Computed values

Within DFT (r2SCAN), Co4AgSn5 (space group P4/mmm) (remark: doubtful; without LO-TO splitting) is found to have a highest Γ-point phonon frequency of 201 cm^-1.

ScTiGeN (space group P-3m1) was studied in DFT (PBEsol) (remark: without LO-TO splitting), where its highest Γ-point phonon frequency equals 566 cm^-1.

FeCo<sub>8</sub> (space group I4/mmm) was studied in PET-OMat-S (machine-learned potential) (remark: without LO-TO splitting), where its highest Γ-point phonon frequency equals 248 cm^-1.

Within PET-OMat-S (machine-learned potential), Ag<sub>2</sub>BiAlSe<sub>4</sub> (space group C2/m) (remark: without LO-TO splitting) is found to have a highest Γ-point phonon frequency of 254 cm^-1.

C<sub>5</sub>H<sub>8</sub>BrIN<sub>2</sub>OTe (space group P-1) was studied in rVV10 (remark: without LO-TO splitting), where its highest Γ-point phonon frequency equals 3272 cm^-1.

Within rVV10, C<sub>5</sub>H<sub>8</sub>Se<sub>3</sub> (space group C2/c) (remark: without LO-TO splitting) is found to have a highest Γ-point phonon frequency of 3030 cm^-1.

Within DFT (PBEsol), Cs<sub>2</sub>BaZn<sub>2</sub>Te<sub>4</sub> (space group C2/m) (remark: without LO-TO splitting) is found to have a highest Γ-point phonon frequency of 193 cm^-1.

Within PET-OMAD-S (machine-learned potential), WTa<sub>2</sub>Si<sub>2</sub>C<sub>5</sub> (space group R3m) (remark: without LO-TO splitting) is found to have a highest Γ-point phonon frequency of 756 cm^-1.

TiMo<sub>4</sub>In (space group F-43m) was studied in DFT (PBEsol) (remark: without LO-TO splitting), where its highest Γ-point phonon frequency equals 315 cm^-1.

CsHg<sub>4</sub>Bi<sub>3</sub> (space group P4/mmm) was studied in PET-OMat-S (machine-learned potential) (remark: without LO-TO splitting), where its highest Γ-point phonon frequency equals 91 cm^-1.

Hf<sub>5</sub>In<sub>2</sub>Sn (space group I4/mmm) was studied in SevenNet-l3i5 (machine-learned potential) (remark: without LO-TO splitting), where its highest Γ-point phonon frequency equals 150 cm^-1.

Within PET-MAD-S 1.6 (machine-learned potential), Pb<sub>3</sub>SSe<sub>2</sub> (space group P-3m1) (+0.75% (0001) biaxial strain) (remark: without LO-TO splitting) is found to have a highest Γ-point phonon frequency of 194 cm^-1.

Within MACE-MPA-0 (machine-learned potential), Rh<sub>2</sub>SiAs (space group Pmc2<sub>1</sub>) (remark: without LO-TO splitting) is found to have a highest Γ-point phonon frequency of 346 cm^-1.

Within Stillinger-Weber (force field), Hg<sub>3</sub>Zn<sub>3</sub>S<sub>2</sub>Se<sub>4</sub> (space group P3m1) (remark: without LO-TO splitting) is found to have a highest Γ-point phonon frequency of 407 cm^-1.

IrGe (space group P213) was studied in MACE-MPA-0 (machine-learned potential) (remark: without LO-TO splitting), where its highest Γ-point phonon frequency equals 194 cm^-1.

Ta<sub>3</sub>MnFe<sub>2</sub> (space group P4/mmm) was studied in PET-OMat-S (machine-learned potential) (remark: without LO-TO splitting), where its highest Γ-point phonon frequency equals 243 cm^-1.

Within PET-OMat-S (machine-learned potential), Au<sub>5</sub>BiS<sub>4</sub> (space group P-1) (remark: without LO-TO splitting) is found to have a highest Γ-point phonon frequency of 340 cm^-1.

PtSc<sub>2</sub>SnO<sub>6</sub> (space group R3) was studied in DFT (PBEsol) (remark: without LO-TO splitting), where its highest Γ-point phonon frequency equals 597 cm^-1.

Os6BSi2 (space group P-62m) was studied in DFT (PBEsol) (remark: without LO-TO splitting), where its highest Γ-point phonon frequency equals 655 cm^-1.

Within hybrid DFT (HSE06), MgIr<sub>2</sub>Sn<sub>2</sub> (space group P-3m1) (remark: without LO-TO splitting) is found to have a highest Γ-point phonon frequency of 303 cm^-1.

Within DFT (PBEsol), CoNi<sub>3</sub>Cu<sub>4</sub> (space group P-4m2) (remark: without LO-TO splitting) is found to have a highest Γ-point phonon frequency of 286 cm^-1.

CaAg2 (space group P6/mmm) was studied in DFT (PBEsol) (remark: without LO-TO splitting), where its highest Γ-point phonon frequency equals 163 cm^-1.

Hf<sub>3</sub>Ru<sub>3</sub>GeSi<sub>2</sub> (space group P-62m) was studied in SevenNet-0 (machine-learned potential) (remark: without LO-TO splitting), where its highest Γ-point phonon frequency equals 332 cm^-1.

Ba6Tc2N6O (space group R-3) was studied in DFT (PBEsol) (remark: without LO-TO splitting), where its highest Γ-point phonon frequency equals 819 cm^-1.